Task: estimate the r2SCAN+rVV10 result for a Cl atom (in Cl3Zr; bonded to Zr; one of 2 alike) of reacted ZrCl4 (split into Cl3Zr (on Al and O) and Cl (on Al)) on Al₂O₃ (amorphous, bare surface) (θ = 0.90 nm⁻²) (remark: one small patch, and a learned potential made the glass; other products may be lower).
Answer: bond length Cl-Zr 2.36 Å and height above the adsorbate-free surface's top heavy atom 1.7 Å

Q: What does LAK ΔSCF on r2SCAN geometries give for amorphous Ga-Zn-O with Ga:Zn = 5:1 (non-defective cell, melt-quench realization 6) (remark: such values missed their lab check; a learned potential made the glass)?
A: The change in the mean binding-energy difference O 1s less Ga 2p (relative to crystalline β-Ga2O3) is -0.13 eV and the change in the mean binding-energy difference O 1s less Zn 2p (relative to crystalline ZnO) is 0.13 eV.